Simulation summary

Task: estimate the r2SCAN+rVV10 result for the O interstitial near the amorphous HfO₂/monolayer WS₂ interface (0.1 Å into the monolayer WS2 from interface 1, bonded to 1 S at charge 0, bonded to 1 H + 1 Hf at charge -2) (remark: one site in one model; a metastable level in HSE06; its depth differs with its charge; the same calculation in HSE06 missed its lab check).
Answer: ε(0/-1) − E_VBM (monolayer WS₂) 1.56 eV